Ir-on-Ir(111) thermal ALD (IrCl(CO)₃ → AlH₃(N(CH₃)₃)), doses: 10 Pa for 2 s then 100 Pa for 10 s, with 5 s purges by a mean-field microkinetic model on r2SCAN+rVV10//rev-vdW-DF2 (worse than guessing on published processes) (remark: this model missed its lab check; the model has no sink for the precursor's carbon, so any that stays limits growth; unlimited, CVD-like growth from an endless supply of gas, off the film's composition, with solid C favoured; the co-reactant alone keeps depositing its own metal) -> net Ir gain per ALD cycle at a substrate temperature of 400 °C 36 atoms/nm²
thermal ALD of IrSi on Si-terminated IrSi(011) (axes b < a < c) from IrCl(CO)3, then SiH2I2, doses: 10 Pa for 2 s then 100 Pa for 10 s, with 5 s purges by a mean-field microkinetic model on r2SCAN+rVV10//rev-vdW-DF2 (worse than guessing on published processes) (remark: this model missed its lab check; growth from the precursor alone may be false; the model has no sink for the precursor's carbon, so any that stays limits growth; some by-products' volatility is assumed; unlimited, CVD-like growth from an endless supply of gas, off the film's composition; the amount may depend on the film's assumed reach) -> net Ir gain per ALD cycle at a substrate temperature of 400 °C 46 atoms/nm², net Si gain per ALD cycle at a substrate temperature of 400 °C 77 atoms/nm²